## InAlO3 (C2/m)
vdW-DF-cx results
remark: doubtful: it includes the strain energy of another functional's geometry
ΔH_f: -2.3 eV atom⁻¹

## rock-salt CsBr (Fm-3m)
WC results
ΔH_f: -1.9 eV atom⁻¹
measured: CsBr (Pm-3m): formation enthalpy = -405.8 kJ/mol, or -2.103 eV/atom (298 K)

## AuAg2Sn (Ama2)
TPSS results
remark: doubtful: it includes the strain energy of another functional's geometry
ΔH_f: -0.1 eV atom⁻¹

## SiSSe (P3m1)
DFT-LDA results
ΔH_f: -0.5 eV atom⁻¹